{"formula": "methylated amorphous SiO2 as a model for SiOCH, with 2.8 Si–CH3 nm⁻² and 1.4 OH nm⁻²", "case": "bis(ethylcyclopentadienyl)ruthenium adsorbed on a full inhibitor layer of butanoic acid (bound by nPrCOOH + OH* → C4H7O2* + H2O; 0.7 per nm²), 1.45 nm² supercell", "xc": "transition-state theory on optB88-vdW//r2SCAN+rVV10", "remark": "not checked against measurements; one patch of a glass that a learned potential made; the slab may have a lower form; with estimated vibrations", "molecular desorption activation energy from the local Arrhenius slope at 250 °C [eV]": 0.80, "base-10 logarithm of the rate constant for desorption of the intact molecule in s⁻¹ at 150 °C": 8.7, "base-10 logarithm of the rate constant for desorption of the intact molecule in s⁻¹ at 250 °C": 10.6, "base-10 logarithm of the rate constant for desorption of the intact molecule in s⁻¹ at 350 °C": 11.8}
{"formula": "a-Al2O3 with a surface OH coverage of 7.2 per nm²", "case": "MoCl5 adsorbed on a full inhibitor layer of benzotriazole (bound by benzotriazole + OH* → C6H4N3* + H2O; 3.6 per nm²), 1.11 nm² supercell", "xc": "transition-state theory on rev-vdW-DF2//r2SCAN+rVV10", "remark": "not checked against measurements; one patch of a glass that a learned potential made; the slab has a lower form; with estimated vibrations", "molecular desorption activation energy from the local Arrhenius slope at 400 °C [eV]": 0.49, "base-10 logarithm of the rate constant for desorption of the intact molecule in s⁻¹ at 250 °C": 11.8, "base-10 logarithm of the rate constant for desorption of the intact molecule in s⁻¹ at 400 °C": 12.9}
{"formula": "bare (110) face of tungsten", "case": "tetrakis(dimethylamido)hafnium adsorbed on a full inhibitor layer of C6H6 (bound by C6H6 → C6H5* + ½ H2; 2.7 per nm²), 1.48 nm² supercell", "xc": "transition-state theory on r2SCAN+rVV10", "remark": "not checked against measurements; with estimated vibrations", "molecular desorption activation energy from the local Arrhenius slope at 250 °C [eV]": 0.85, "log10(A_des / s⁻¹) for molecular desorption at 250 °C": 19.1, "base-10 logarithm of the rate constant for desorption of the intact molecule in s⁻¹ at 150 °C": 9.0, "base-10 logarithm of the rate constant for desorption of the intact molecule in s⁻¹ at 250 °C": 10.9, "base-10 logarithm of the rate constant for desorption of the intact molecule in s⁻¹ at 350 °C": 12.2}
{"formula": "β-Si3N4(0001) with 6.0 × 10¹⁴ cm⁻² OH and 6.0 × 10¹⁴ cm⁻² NH", "case": "tricarbonyl(trimethylenemethane)ruthenium adsorbed on a full inhibitor layer of (dimethylamino)trimethylsilane (bound by SiMe3(NMe2) + H* → SiC3H9* + C2H7N; 2.0 per nm²), less one molecule per cell,, 1.50 nm² supercell", "xc": "transition-state theory on ωB97M-V//r2SCAN+rVV10", "remark": "not checked against measurements; the slab has a lower form; with estimated vibrations", "molecular desorption activation energy from the local Arrhenius slope at 250 °C [eV]": 0.65, "base-10 logarithm of the rate constant for desorption of the intact molecule in s⁻¹ at 150 °C": 9.7, "base-10 logarithm of the rate constant for desorption of the intact molecule in s⁻¹ at 250 °C": 11.3, "base-10 logarithm of the rate constant for desorption of the intact molecule in s⁻¹ at 350 °C": 12.2}
{"formula": "a-HfO2 with a surface OH coverage of 6.7 per nm²", "case": "tetrakis(dimethylamido)hafnium adsorbed, 1.19 nm² supercell", "xc": "transition-state theory on ωB97M-V//r2SCAN+rVV10", "remark": "not checked against measurements; includes a rearrangement of the surface; one patch of a glass that a learned potential made", "molecular desorption activation energy from the local Arrhenius slope at 250 °C [eV]": 2.11, "base-10 logarithm of the rate constant for desorption of the intact molecule in s⁻¹ at 150 °C": -1.6, "base-10 logarithm of the rate constant for desorption of the intact molecule in s⁻¹ at 250 °C": 3.3, "base-10 logarithm of the rate constant for desorption of the intact molecule in s⁻¹ at 350 °C": 6.5, "base-10 logarithm of the rate constant for desorption of the intact molecule in s⁻¹ at 450 °C": 8.9}
{"formula": "bare (0001) face of ruthenium", "case": "RuO4 adsorbed on a full inhibitor layer of ethanethiol (bound by EtSH → C2H5S* + ½ H2; 6.3 per nm²), 1.57 nm² supercell", "xc": "transition-state theory on rev-vdW-DF2//r2SCAN+rVV10", "remark": "not checked against measurements; each molecule is taken to wait as the bound ion; it binds more strongly between the inhibitors; the adsorbed precursor is ionized, so this holds only at about one per cell; with estimated vibrations", "molecular desorption activation energy from the local Arrhenius slope at 250 °C [eV]": 0.93, "base-10 logarithm of the rate constant for desorption of the intact molecule in s⁻¹ at 150 °C": 4.4, "base-10 logarithm of the rate constant for desorption of the intact molecule in s⁻¹ at 250 °C": 6.5, "base-10 logarithm of the rate constant for desorption of the intact molecule in s⁻¹ at 350 °C": 7.9}
{"formula": "clean TiN(100)", "case": "MoOF4 adsorbed on a full inhibitor layer of bis(dimethylamino)dimethylsilane (bound by SiMe2(NMe2)2 → SiC4H12N* + C2H6N*; 1.1 per nm²), less one molecule per cell,, 1.78 nm² supercell", "xc": "transition-state theory on optB88-vdW//r2SCAN+rVV10", "remark": "not checked against measurements; its electronic state is in doubt; with estimated vibrations", "molecular desorption activation energy from the local Arrhenius slope at 400 °C [eV]": 4.89, "base-10 logarithm of the rate constant for desorption of the intact molecule in s⁻¹ at 250 °C": -28.8, "base-10 logarithm of the rate constant for desorption of the intact molecule in s⁻¹ at 400 °C": -18.2, "base-10 logarithm of the rate constant for desorption of the intact molecule in s⁻¹ at 550 °C": -11.6}
{"formula": "bare Cu(111)", "case": "triethylaluminium adsorbed, 0.88 nm² cell", "xc": "transition-state theory on optB88-vdW//r2SCAN+rVV10", "remark": "not checked against measurements; crowded by its periodic images", "molecular desorption activation energy from the local Arrhenius slope at 250 °C [eV]": 1.06, "base-10 logarithm of the rate constant for desorption of the intact molecule in s⁻¹ at 150 °C": 5.8, "base-10 logarithm of the rate constant for desorption of the intact molecule in s⁻¹ at 250 °C": 8.2, "base-10 logarithm of the rate constant for desorption of the intact molecule in s⁻¹ at 350 °C": 9.8, "base-10 logarithm of the rate constant for desorption of the intact molecule in s⁻¹ at 450 °C": 10.9}